- Cs₂SeBr₆ in Fm3̄m, no. 225, -1.2% uniaxial deformation along [111]: PBE+D3 E_strain 0.363 meV atom⁻¹, uniaxial normal stress (compression negative) -0.269 GPa
- Ba2LuCr3O8 in P4/mmm: PBE+U calculated band gap on the k-point mesh, which may exceed the true gap (0 if below 0.1 eV) 0.00 eV
- ordered Bi₂S₁.₅Te₁.₅ in R3m, no. 160, +2% uniaxial deformation along [11̄00]: PBE+D3(BJ) E_strain 2.151 meV atom⁻¹, uniaxial normal stress (compression negative) 1.203 GPa
- SrCaAsI in Pmm2, no. 25, under biaxial strain of -0.5% in the (001) plane: HSE03 calculated minimum vertical band gap 1.526 eV
- ordered Ba₀.₅Ca₀.₅ZrO₃ in P4/mmm, no. 123, pressurized to 2.5 GPa: HSE06@PBE calculated band gap 5.12 eV
- Mg3Sb2 in P-3m1, -1.5% biaxial strain in the (0001) plane: MACE-MPA-0+D3(BJ) (machine-learned potential) lowest optical-branch frequency at the BZ center (negative for an imaginary mode) 72.43 cm^-1
- TiVP4O14 in P1, -1% biaxial strain in the (001) plane: DFT (PBE) mean atomic volume 13.2 Å^3/atom
- ScYO₃ in R3̄c, no. 167, pressurized to 10 GPa: DFT (PBE) conduction-band effective mass 0.71 m0
- ordered Ba₀.₅Sr₀.₅ZrO₃ in Pmm2, no. 25: DFT (PBEsol) energy difference ΔE with respect to the I4̄2m phase 15.85 meV atom⁻¹
- K2NbSbO6 in Fm-3m: PBE0@PBE calculated minimum vertical band gap 4.623 eV
- ordered AlP₀.₅As₀.₅ in P4̄m2, no. 115, ordered P4̄m2 structure with 67% unlike-atom pairs: PW91 mean atomic volume 22.1 Å^3/atom
- Zr₂NbN₃ in Immm, no. 71, under biaxial strain of +2.4% in the (001) plane: DFT (PBE) longest Nb–neighbour distance in the first coordination sphere 2.320 Å, out-of-plane strain normal to (001) -1.820 %
- ordered SnS₀.₂₅Se₀.₇₅ in Pm, no. 6, pressurized to 2 GPa: rev-vdW-DF2 mean atomic volume 25.2 Å^3/atom
- SnGeC2 in Cm, +0.5% biaxial strain in the (001) plane: DFT (PBEsol) hole conductivity effective mass (directional harmonic mean) 0.373 m0, E_strain 0.748 meV atom⁻¹, mean in-plane stress (negative in compression) 1.987 GPa
- rock-salt SnAs: DFT (PBEsol) density of states within about 0.2 eV of the Fermi energy 0.306 states/eV per atom, average electron speed at the Fermi level 15.28 10⁵ m/s
- ordered Ga₀.₅Al₀.₅Sb in Cm, no. 8: RPBE+D3 hole conductivity effective mass (directional harmonic mean) 0.107 m0
- ordered PtPdGe₀.₅Si₁.₅ in Pm, no. 6: WC (remark: doubtful: it includes the strain energy of another functional's geometry) formation energy from the elements -0.61 eV/atom
- Cs3CrF6 in Fm-3m: PBE+U formation energy from the elements -3.09 eV/atom
- CdHgTe2 in P-4m2, at 1 GPa: DFT (PBEsol) lattice parameter a 4.570 Å, unit-cell edge length c 6.445 Å, D_calc 7.010 g/cm3, mean nearest-neighbour distance 2.794 Å, minimum first-shell coordination distance d_min of Hg 2.800 Å, longest Hg–neighbour distance in the first coordination sphere 2.800 Å
- MnSbSe₂I in C2/m, no. 12, AFM stacking of FM (001) layers: WC calculated band gap 0.48 eV
- MoSeO₄ in P2/m, no. 10, pressurized to 5 GPa: DFT (PBEsol) density of states within about 0.4 eV of the Fermi energy 0.400 states/eV per atom, largest single-site spin moment (m_max) 0.954 μB
- NaRu₃Si₂ in P6/mmm, no. 191: SCAN (remark: doubtful: it includes the strain energy of another functional's geometry) formation energy from the elements -0.07 eV/atom
- YNi₂B₂C in I4/mmm, no. 139, pressurized to 15 GPa: DFT (PBEsol) calculated band gap 0.00 eV; vs expt.: YNi2B2C (I4/mmm) at ambient pressure: band gap 0 eV (a metal, no gap)
- Sb4OSe4Te in Cm, -0.5% biaxial strain in the (100) plane: PBE+D3(BJ) mean atomic volume 26.2 Å^3/atom